Calculated properties

LAK on r2SCAN geometries gives an O atom (bonded to 1 In and 2 Zn; 3.04 Å from the defect) at interstitial H (charge -1; as a hydroxyl; nearest metals Zn at 2.4 Å, In at 2.6 Å, In at 2.6 Å, In at 2.9 Å and Zn at 3.2 Å) in InGaZnO<sub>4</sub> (amorphous, low density, 4.75 g/cm³) (remark: such values missed their lab check; a learned potential made the glass; it may ionize in a larger cell; metals trap two of the electrons, and in HSE06 such forms are almost never as stable as charge +1) a C_Q(¹⁷O) of 4.19 MHz.